At the PBE level, ScGe₂TaO₆ (P4/mmm, No. 123) shows a calculated E_gap of 0.9 eV.
According to PBE+U, Ni₂La₂SrO₇ (I4/mmm, No. 139) has a largest single-site spin moment (m_max) of 1.440 Bohr magnetons.
At the PET-OMAD-S (machine-learned potential) level, Ru₂MoNb (P4/mmm, No. 123) (+1.5% biaxial strain parallel to (100)) shows a minimum optical phonon frequency ω_min at the Γ point (imaginary modes negative) of 86.26 1/cm.
At the PBEsol level, W2IrNi (Pmm2) shows a mean density of states in a window of roughly ±0.2 eV centred on E_F of 0.684 states/eV per atom and a Fermi-surface average of v_F of 4.181 10⁵ m/s.